Simulation summary

β-Si3N4 in P63/m, O on N's site next to interstitial H, on the N site with 3 Si neighbours at a mean 1.74 Å, net spin 0 μB at charge -2 and 1 μB at charge -3, in a metastable form at charge -2 by DD-r²SCAN (remark: it has rearranged away from the named sites; one charge is never the lowest (negative U); the pair isn't bound at some charges) => mass-weighted displacement ΔQ between the charge states (-2/-3) 2.42 amu^½ Å, largest displacement of an atom between the charge states (-2/-3) 0.24 Å
V_O near the orthorhombic HfO2(100)/amorphous SiO2 interface, distance from interface 1 into o-HfO2: 0.3 Å, site bonded to 2 hafnium and 1 silicon atoms by DFT-HSE06 (remark: one site in one model; this method missed its lab check; includes rebonding) => mass-weighted displacement ΔQ between the charge states (+2/0) 12.9 amu^½ Å